molybdenum (Mo) (Im-3m, No. 229), 1/2⟨111⟩ edge dislocation with an S interstitial, Burgers vector 1/2⟨111⟩, line along ⟨112⟩, glide plane (110), one defect per 7.7 Å of line by DFT (PBEsol) => bulk value of the shortest S bond length 2.14 angstrom, Löwdin partial charge of S in bulk material 0.30 e
Ru (P63/mmc), S on Ru's site at the prismatic ⟨a⟩ edge dislocation, Burgers vector 1/3⟨11-20⟩, line along [0001], glide plane (1-100), one defect per 8.5 Å of line by DFT (PBEsol) => bulk value of the shortest S bond length 2.33 angstrom, Löwdin partial charge of S in bulk material -0.01 e